{"compound": "OH-terminated α-cristobalite SiO2(101) with 4.9 single Si-OH groups per nm²", "system": "band of the bend of SiH bonded to two N and O (the higher in wavenumber of 2 such; one mode per cell) at the reacting site after the step Hf-O-H* + SiH(NMe2)3 → Hf-O-SiH(NMe2)2* + HNMe2 (earlier: HfCl4 binds at O-H and loses Cl as HCl, then H2O replaces the grafted group's Cl with OH, releasing HCl (three times)), 1.6 nm² supercell", "method": "DFT (PBEsol)", "remark": "not checked against measurements; the product may have lower forms", "integrated IR absorption intensity per cell, polarised along the surface normal [km/mol]": 6.2}